Compound & Functional & Result \\
\hline
protolytic elimination of HI from Ti(NH₂)I₃ + NH₃ to form Ti(NH₂)₂I₂ in the gas phase & ωB97X-D3(BJ) & r(Ti–N) for the bond formed in the first product 1.84 Å; Mayer bond order of the new Ti-N bond in the first product 1.29; q_Ti (Hirshfeld, product 1) 0.40 e; r_H–I (new bond in product 2) 1.61 Å; Mayer bond order of the new H-I bond in the second product 0.99 \\
gas-phase protolysis Ti(N(CH3)2)2Cl2 + N2H4 → Ti(N(CH3)2)2(NH2NH)Cl + HCl & ωB97X-D3(BJ) & r(Ti–N) for the bond formed in the first product 1.88 Å; Mayer bond order of the new Ti-N bond in the first product 1.21; q_Ti (Hirshfeld, product 1) 0.45 e; r_H–Cl (new bond in product 2) 1.28 Å; Mayer bond order of the new H-Cl bond in the second product 0.99 \\